spin-polarized r²SCAN+rVV10 on geometries relaxed without spin run on short-circuited metal-ferroelectric-metal capacitor of P4mm BaTiO₃(001) with RuO₂-terminated SrRuO₃(001) as the metal, 17 cation planes thick, ending in BaO, cubic perovskite SrRuO3 strained to fit the film, abrupt single-domain model, with Sr in place of all the outermost cations at its top interface, at the top electrode (remark: the same calculation in r2SCAN+rVV10 missed its lab check; sensitive to spin; includes any change in the interface's bonding) finished: change in the electron barrier on polarization switching (pointing away from the electrode minus toward it) = 0.79 eV
PBEsol with a finer k-mesh on r²SCAN+rVV10 geometries run on short-circuited W(110)/Pca2_1-Hf₀.₅Zr₀.₅O₂(001)/W(110) heterostructure, 8 cation planes thick, ordered alloy, bcc W strained to fit the film, abrupt single-domain model, polarization counted from cubic fluorite, with 1 O added for each outermost cation at its top interface, at the top electrode (remark: the same calculation in r2SCAN+rVV10 missed its lab check; includes any change in the interface's bonding) finished: change in the electron barrier on polarization switching (pointing away from the electrode minus toward it) = 0.60 eV
RPBE on r²SCAN+rVV10 geometries run on a shorted capacitor of polar (Pca21) Hf0.5Zr0.5O2 (111) between Ru(0001) electrodes, 6 cation planes thick, ordered alloy, hcp Ru strained to fit the film, abrupt single-domain model, polarization counted from cubic fluorite, with 1/4 O removed for each outermost cation at its top interface, at the top electrode (remark: the same calculation in r2SCAN+rVV10 missed its lab check; includes any change in the interface's bonding) finished: change in the electron barrier on polarization switching (pointing away from the electrode minus toward it) = -0.19 eV
spin-polarized r²SCAN+rVV10 on geometries relaxed without spin run on short-circuited RuAl(110)/Hf₀.₅Zr₀.₅O₂(001)/RuAl(110) capacitor with a ferroelectric Pca2_1 film, 6 cation planes thick, ordered alloy, CsCl-type RuAl strained to fit the film, abrupt single-domain model, polarization counted from cubic fluorite (remark: the same calculation in r2SCAN+rVV10 missed its lab check; the film is so thin that its interfaces distort its middle; includes any change in the interface's bonding) finished: change in the electron barrier on polarization switching (pointing away from the electrode minus toward it) = 0.10 eV
LDA on r²SCAN+rVV10 geometries run on short-circuited metal-ferroelectric-metal capacitor of P4mm PbTiO₃(001) with SrO-terminated SrRuO₃(001) as the metal, 17 cation planes thick, ending in TiO2, cubic perovskite SrRuO3 strained to fit the film, abrupt single-domain model, with Hf in place of all the outermost cations at its top interface, at the top electrode (remark: the same calculation in r2SCAN+rVV10 missed its lab check; sensitive to spin; a band edge is near the Fermi level in r2SCAN+rVV10, so carriers may spill into the film; carriers spilled into the film in r2SCAN+rVV10, so barriers and fields reflect a pinned band edge, not the interface; includes any change in the interface's bonding) finished: change in the electron barrier on polarization switching (pointing away from the electrode minus toward it) = 0.85 eV
LDA on r²SCAN+rVV10 geometries run on short-circuited Mo(110)/Pca2_1-Hf₀.₅Zr₀.₅O₂(001)/Mo(110) heterostructure, 6 cation planes thick, ordered alloy, bcc Mo strained to fit the film, abrupt single-domain model, polarization counted from cubic fluorite (remark: the same calculation in r2SCAN+rVV10 missed its lab check; the film is so thin that its interfaces distort its middle; includes any change in the interface's bonding) finished: change in the electron barrier on polarization switching (pointing away from the electrode minus toward it) = 0.14 eV
PBEsol with a finer k-mesh on r²SCAN+rVV10 geometries run on wurtzite AlN(0001) capacitor with shorted IrAl(110) electrodes, 8 cation planes thick, CsCl-type IrAl strained to fit the film, abrupt single-domain model (remark: the same calculation in r2SCAN+rVV10 missed its lab check; the electrode is strained by up to 5.8%; sensitive to the k-mesh; includes any change in the interface's bonding) finished: change in the electron barrier on polarization switching (pointing away from the electrode minus toward it) = 0.05 eV
r²SCAN+rVV10 run on tetragonal (P4mm) PbTiO₃(001) sandwiched between short-circuited Pt(001) electrodes, 21 cation planes thick, ending in TiO2, fcc Pt strained to fit the film, abrupt single-domain model (remark: this method missed its lab check; includes any change in the interface's bonding) finished: change in the electron barrier on polarization switching (pointing away from the electrode minus toward it) = 0.46 eV, change in the electron barrier on polarization switching (pointing away from the electrode minus toward it, scaled to a thick film) = 0.49 eV, effective screening length = 0.023 Å
r²SCAN+rVV10 run on slab of Pca2_1 Hf₀.₅Zr₀.₅O₂(001) in contact on both sides with the Si face of short-circuited CoSi₂(001) electrodes, 8 cation planes thick, ordered alloy, fluorite-type CoSi2 strained to fit the film, abrupt single-domain model, polarization counted from cubic fluorite, with 1 O removed for each outermost cation at its top interface, at the bottom electrode (remark: this method missed its lab check; the electrode is strained by up to 5.1%; includes any change in the interface's bonding) finished: change in the electron barrier on polarization switching (pointing away from the electrode minus toward it) = -0.22 eV, change in the electron barrier on polarization switching (pointing away from the electrode minus toward it, scaled to a thick film) = -0.24 eV, effective screening length = -0.020 Å
RPBE on r²SCAN+rVV10 geometries run on a shorted capacitor of polar (Pca21) HfO2 (111) between Mo-ended MoN(0001) electrodes, 6 cation planes thick, NiAs-type MoN strained to fit the film, abrupt single-domain model, polarization counted from cubic fluorite (remark: the same calculation in r2SCAN+rVV10 missed its lab check; the electrode is strained by up to 5.9%; includes any change in the interface's bonding) finished: change in the electron barrier on polarization switching (pointing away from the electrode minus toward it) = 0.10 eV
PBEsol on r²SCAN+rVV10 geometries run on short-circuited Ir(111)/Pca2_1-HfO₂(001)/Ir(111) heterostructure, 8 cation planes thick, fcc Ir strained to fit the film, abrupt single-domain model, polarization counted from cubic fluorite (remark: the same calculation in r2SCAN+rVV10 missed its lab check; the electrode is strained by up to 6.4%; includes any change in the interface's bonding) finished: change in the electron barrier on polarization switching (pointing away from the electrode minus toward it) = -0.04 eV
TASK on r²SCAN+rVV10 geometries run on short-circuited metal-ferroelectric-metal capacitor of P4mm KNbO₃(001) with IrO₂-terminated SrIrO₃(001) as the metal, 17 cation planes thick, ending in KO, cubic perovskite SrIrO3 strained to fit the film, abrupt single-domain model (remark: the same calculation in r2SCAN+rVV10 missed its lab check; sensitive to spin; includes any change in the interface's bonding) finished: change in the electron barrier on polarization switching (pointing away from the electrode minus toward it) = 1.00 eV